DFT results

- KCaYF6 [P-6]: PET-MAD-S 1.6 (machine-learned potential) (remark: without LO-TO splitting) maximum zone-center phonon frequency (no LO-TO splitting) 426 cm-1
- Cu3Au-type NbIr3, uniaxial [111] strain of +1%: LDA DOS within ~0.2 eV of EF 0.411 states/eV per atom, mean Fermi velocity ⟨vF⟩ 5.988 10⁵ m/s